DFT results

r2SCAN+rVV10 run on Pb3S2Se (Immm) finished: formation energy per atom = -0.7 eV per atom
PBEsol run on ordered ScAl0.75Ga0.25O3 (R3, #146) finished: formation energy per atom = -3.2 eV per atom